First-principles data

formula & symmetry & method & result & observed \\
\hline
cubic EuNbO3 & - & GGA-PBE & mass density 7.29 g cm⁻³; ΔE vs. competing phases 47 meV atom⁻¹; E_coh per atom 6.43 eV/atom; electronic density of states at the Fermi level N(EF) 0.31 per eV per atom & - \\
Ba2H3PO4(HPO3)2 & P1 & r²SCAN & mean atomic volume 13.3 Å³ per atom & - \\
Mn3CrS4 & Pm & r2SCAN+rVV10 & highest magnetic moment on any atom 4.10 μ_B; saturation magnetization 0.07 T; absolute value of the spin polarization at EF 100 %; energy advantage of parallel spin alignment over the best alternative arrangement -154 meV per magnetic atom & - \\
TlCu2Br3 & Cmcm & HSEsol & formation energy per atom -0.61 eV/atom & - \\
FeTiO(PO4) & C2/c & r2SCAN+U & mass density 3.85 g cm⁻³; ΔE vs. competing phases 20 meV atom⁻¹ & - \\
9R-BaGeO3 & R-3m & r²SCAN & mass density 6.56 g cm⁻³; ΔE vs. competing phases 92 meV atom⁻¹; E_coh per atom 5.30 eV/atom & BaGeO3 (hexagonal): density 4.73 g/cm³ \\
6R-PbI2 & R-3m & vdW-DF-cx & mass density 6.08 g cm⁻³; ΔE vs. competing phases -609 meV atom⁻¹ & PbI2 (hexagonal, layered, P-3m1): density 6.2 g/cm³ \\
AgBaLaTe3 & Cmcm & r²SCAN & magnetic moment 0.00 μ_B/atom & - \\
ZrReP & Pnma & GGA-PBE & formation energy per atom -0.84 eV/atom & - \\
Ni2TiTcO6 & R-3 & HSE & HSE06 band gap 3.39 eV & - \\
Sc2RhSi2 & C2/m & the RPA on formation and cohesion (on PBEsol's orbitals) & RPA-calculated E_form -0.98 eV/atom; RPA cohesive energy 5.25 eV/atom & - \\
EuZnSi & P63/mmc & r²SCAN & G 48.3 GPa; E-modulus 114 GPa & - \\